DFT results

PET-OMat-S (machine-learned potential) run on orthorhombic BiGaNi6 (Pmm2, no. 25) (remark: without LO-TO splitting) finished: top zone-centre optical mode = 255 1/cm